Q: What does rev-vdW-DF2 give for an ordered monolayer of the thiol C11H24S (R-SH → RS* + H*, R = undecyl, H* on a surface anion) on clean rutile SnO₂(110) (surface density 4.66 molecules per nm², 2 in each cell) (remark: sensitive to the slab's thickness)?
A: The number of gauche dihedrals in the tail chains is 0 per cell, the mean molecule–substrate bond count is 1 per molecule and the mean S_ads–Sn_surf bond length is 2.55 angstrom.